First-principles data

Within r²SCAN, the (11-20) surface of NiAgCu4Al2 [R3m] (8.3 Å film) is found to have a vacuum work function of 4.79 eV.

CuDyAs2 [No. 129] was studied in BEEF-vdW (remark: doubtful), where its D(E) averaged from about 0.2 eV below to about 0.2 eV above EF equals 0.948 states/eV per atom.